DFT results

We ran r2SCAN on SnGeSi2O8 [Imm2] (-1% biaxial strain parallel to (010)) and found that its electron effective mass m* is 0.34 m_0.
We ran PBEsol on Zn3MoN4 [P2_1] and found that its electron effective mass m* is 0.91 m_0.
We ran PBEsol on β-Ge3N4 [P63/m] (-1.5% uniaxial strain along [0001]) and found that its electron effective mass m* is 0.24 m_0.
When Ga2Al2BP5 [R3m] is calculated with PBE, the electron effective mass m* is 0.22 m_0.
We ran r2SCAN on YAlN2 [P4/mmm] and found that its electron effective mass m* is 0.13 m_0.
When GeSi3 [P3m1] (+1.5% biaxial strain parallel to (0001)) is calculated with GFN1-xTB (tight binding), the electron effective mass m* is 0.31 m_0.
We ran r2SCAN on GeSn5N8 [F-43m] (under uniaxial strain of -1.5% in the [001] direction) and found that its electron effective mass m* is 0.13 m_0.
We ran PBE on GaAl5N6 [R3] and found that its electron effective mass m* is 0.28 m_0.
When InAlO3 [R32] is calculated with r2SCAN, the electron effective mass m* is 0.29 m_0.
When IrP2 [P2_1/c] is calculated with LDA, the electron effective mass m* is 0.91 m_0.
We ran PBE+D3(BJ) on W2Mo2Se5Te3 [P3m1] (remark: doubtful: the gap is so narrow that the bands may be inverted) and found that its electron effective mass m* is 0.78 m_0.
When Cu2AlGaO4 [Imm2] is calculated with r2SCAN+D4, the electron effective mass m* is 0.57 m_0.
We ran r2SCAN on CaCdPF [P4/nmm] and found that its electron effective mass m* is 0.26 m_0.
When InBN2 [P3m1] (at the lattice parameters of GaBN2) is calculated with AM05, the electron effective mass m* is 0.37 m_0.
We ran PBE on W3MoS7Se [P3m1] (under uniaxial strain of -1% in the [1-100] direction) (remark: doubtful) and found that its electron effective mass m* is 0.59 m_0.
We ran GLLB-SC on Cs4TiSnCl12 [P4/mmm] and found that its electron effective mass m* is 4.66 m_0.
We ran r2SCAN on MgHfO3 [P4mm] (at the lattice parameters of MgTiO3) and found that its electron effective mass m* is 0.41 m_0.
We ran PBE on K3As5O9 [P31m] and found that its electron effective mass m* is 0.67 m_0.
When Pb6S3SeTe2 [C2/m] is calculated with LDA (remark: doubtful: the gap is so narrow that the bands may be inverted), the electron effective mass m* is 0.10 m_0.
When ZrGeO4 [Cmmm] is calculated with vdW-DF-cx, the electron effective mass m* is 0.36 m_0.
We ran r2SCAN on ZnSnO3 [C2/m] and found that its electron effective mass m* is 0.22 m_0.
We ran LDA on GaAlN2 [P3m1] and found that its electron effective mass m* is 0.27 m_0.
When ScNaF4 [R-3m] (+0.8% uniaxial strain along [0001]) is calculated with GLLB-SC (remark: doubtful), the electron effective mass m* is 7.50 m_0.
We ran PBE on SrAl2ZrO6 [P4/mmm] and found that its electron effective mass m* is 0.64 m_0.